Compound, Space group, System, Method, Third-order force as a percentage of the second-order force for classical thermal displacements, Percentage of the inverse lifetime of heat-carrying phonons due to four-phonon collisions, Percent of lattice heat conduction due to interband phonon tunneling
Sr2Al6O11, Pnnm, at T = 600 K, r2SCAN, 19, 18, 58
ZrSi2, Cmcm, at 600 K, r2SCAN, 20, 11, 2
LuWO4Cl, P-1, at T = 600 K, r2SCAN, 20, 22, 25
SrCo6O11, P63/mmc, at 300 K, r2SCAN+U, 12, 5, 4
ZrVO4F, C2/m, at T = 300 K, r2SCAN, 14, 21, 23
Ba5Ru2O10, C2221, at T = 300 K, r2SCAN, 18, 10, 31
α-VTeO4, -, at T = 600 K, r2SCAN+U+rVV10, 21, 12, 17
CdZn3Te4, P-43m, at 300 K, r2SCAN+rVV10, 22, 22, 2
Cu4TiTe4, I-42m, at 300 K, r2SCAN, 21, 10, 2
B2 CsBr, -, at T = 300 K, r2SCAN+rVV10, 28, 30, 3
LiSr4Si4N8F, P4nc, at T = 600 K, r2SCAN, 19, 10, 26
orthorhombic Pt3Si, -, at T = 300 K, r2SCAN, 21, 13, 25